{"formula": "Sr4Ag2Zn", "sg": "R-3m", "xc": "DFT (r2SCAN)", "ε′(633 nm)": -7.1, "ε″(633 nm)": 4.6}
{"formula": "Na₃Nd₂YTe₆", "sg": "C2/m, monoclinic", "xc": "r2SCAN+rVV10", "energy separation between the two highest valence bands [eV]": 0.00}
{"formula": "Rb4RuH6", "sg": "R-3c", "xc": "DFT (r2SCAN)", "energy separation between the two highest valence bands [eV]": 0.01}
{"formula": "Fr₂GeAs₂", "sg": "Ibam, orthorhombic", "xc": "r2SCAN+rVV10", "average QTAIM atomic volume of Fr [Å3]": 45.4, "average QTAIM atomic volume of Ge [Å3]": 18.1, "average QTAIM atomic volume of As [Å3]": 39.6}
{"formula": "HoIBr2", "sg": "C2/m", "xc": "r2SCAN+rVV10", "E_form [eV per atom]": -2.0}
{"formula": "CaLa₃Al₈", "sg": "R3m, rhombohedral", "xc": "DFT (r2SCAN)", "mean atoms-in-molecules (AIM) charge on Ca [e]": 1.26, "mean atoms-in-molecules (AIM) charge on La [e]": 1.08, "mean atoms-in-molecules (AIM) charge on Al [e]": -0.56}
{"formula": "HfMoN", "sg": "P4/nmm", "xc": "DFT (r2SCAN)", "average QTAIM atomic volume of Hf [Å3]": 11.3, "average QTAIM atomic volume of Mo [Å3]": 16.7, "average QTAIM atomic volume of N [Å3]": 11.4}
{"formula": "MgZrNiRh", "sg": "F4̄3m, cubic", "xc": "DFT (r2SCAN)", "partial DOS of Zr 4d states at E_F per eV and Zr atom": 0.69, "partial DOS of Ni 3d states at E_F per eV and Ni atom": 0.71, "partial DOS of Rh 4d states at E_F per eV and Rh atom": 0.48}
{"formula": "SbP₂", "sg": "C2/m, monoclinic", "xc": "r2SCAN+rVV10", "volume per atom [Å³ per atom]": 24}
{"formula": "V₅TcSi₂", "sg": "P4̄m2, tetragonal", "xc": "DFT (r2SCAN)", "computed electronic band gap [eV]": 0.0}
{"formula": "Fe₃Se₄", "sg": "I4₁, tetragonal", "xc": "r2SCAN+SOC", "magnetic anisotropy constant K [MJ/m³]": -0.39, "magnetocrystalline anisotropy (MCA) [meV per magnetic atom]": -0.15}
{"formula": "CrVO4-type VPO₄", "sg": "Cmcm, orthorhombic", "xc": "r2SCAN+U", "m*_h,b [m_e]": 6.7, "m_h* (∥ c) [m_e]": 7.0, "hole eff. mass (a direction) [m_e]": 9.2}
{"formula": "CsAgCu₂I₄", "sg": "I222, orthorhombic", "xc": "r2SCAN+rVV10", "computed electronic band gap [eV]": 2.6}
{"formula": "HfZrCSb", "sg": "P6̄m2, hexagonal", "xc": "DFT (r2SCAN)", "interband imaginary permittivity ε″ at 0.5 eV": 36, "interband imaginary permittivity ε″ at 0.75 eV": 34, "interband imaginary permittivity ε″ at 1 eV": 27, "interband imaginary permittivity ε″ at 1.25 eV": 24, "interband imaginary permittivity ε″ at 1.5 eV": 23, "interband imaginary permittivity ε″ at 2 eV": 18}
{"formula": "CdB₁₂H₁₂", "sg": "Cc, monoclinic", "xc": "r2SCAN+rVV10", "cadmium electric field gradient (V_zz) [×10²¹ V/m²]": 9.80, "cadmium electric field gradient (EFG) asymmetry parameter": 0.16}
{"formula": "Rb₃Ca₂PbF₉", "sg": "P3̄m1, trigonal", "xc": "DFT (r2SCAN)", "distance between the nearest calcium and fluorine atoms [angstrom]": 2.22, "distance between the nearest lead and fluorine atoms [angstrom]": 2.40, "distance between the nearest rubidium and fluorine atoms [angstrom]": 3.19}
{"formula": "C₁₆H₁₄O₅", "sg": "P2₁, monoclinic", "xc": "r2SCAN+rVV10", "ΔE_hull [meV atom⁻¹]": 206, "cohesive energy [eV per atom]": 5.15, "mass per unit volume [g/cm³]": 1.40}
{"formula": "ZnNi₄O₅", "sg": "Immm, orthorhombic", "xc": "r2SCAN+U", "3d-projected electron count per Zn site in the occupied bands": 9.9, "centre of gravity of the occupied Zn 3d states with respect to the top of the valence band [eV]": -4.91, "3d-projected electron count per Ni site in the occupied bands": 8.2, "centre of gravity of the occupied Ni 3d states with respect to the top of the valence band [eV]": -2.88, "2p-projected electron count per O site in the occupied bands": 5.3, "centre of gravity of the occupied O 2p states with respect to the top of the valence band [eV]": -3.39}
{"formula": "LaScTeO₆", "sg": "P3̄1c, trigonal", "xc": "DFT (r2SCAN)", "electron effective mass m* [m_e]": 1.10}
{"formula": "Ra4Hf3S10", "sg": "I4/mmm", "xc": "r2SCAN+rVV10", "distance between the nearest hafnium and sulfur atoms [angstrom]": 2.50, "distance between the nearest radium and sulfur atoms [angstrom]": 3.21}
{"formula": "Mn₉Te₈", "sg": "P1, triclinic", "xc": "hybrid DFT (HSE06)", "computed electronic band gap [eV]": 0.4}
{"formula": "LaAg2InF8", "sg": "P2/m", "xc": "DFT (r2SCAN)", "stiffness coefficient c44 [GPa]": 16.5, "stiffness coefficient c55 [GPa]": 11.8, "stiffness coefficient c66 [GPa]": 33.5, "stiffness coefficient c15 [GPa]": 14.7, "stiffness coefficient c25 [GPa]": 1.7, "stiffness coefficient c35 [GPa]": -4.1}
{"formula": "K4PuO5", "sg": "P-1", "xc": "DFT (r2SCAN)", "ΔE_hull [meV atom⁻¹]": 6, "cohesive energy [eV per atom]": 4.28, "mass per unit volume [g/cm³]": 4.51, "ΔH_f (incl. SOC) [eV per atom]": -2.246}
{"formula": "In2(BF4)F", "sg": "Cm", "xc": "r2SCAN+rVV10", "indium electric field gradient (V_zz) [×10²¹ V/m²]": -39.1, "indium electric field gradient (EFG) asymmetry parameter": 0.60, "In quadrupolar coupling constant C_Q (absolute value) [MHz]": 729, "In NQR frequency ν_NQR (highest line) [MHz]": 118, "boron electric field gradient (V_zz) [×10²¹ V/m²]": 0.40, "boron electric field gradient (EFG) asymmetry parameter": 0.51}